{"formula": "elementary step NHNH* → 2NH* on the Ru(10-15) surface", "xc": "harmonic transition-state theory on RPBE//rev-vdW-DF2", "log10 of the forward rate constant in s⁻¹ (200 °C)": 7.2, "log10 of the forward rate constant in s⁻¹ (300 °C)": 8.3, "log10 of the forward rate constant in s⁻¹ (400 °C)": 9.1, "log10 of the backward rate constant in s⁻¹ (300 °C, per site at unit coverages)": -6.6, "log10 of the reaction probability per collision from the gas (300 °C)": 0.0}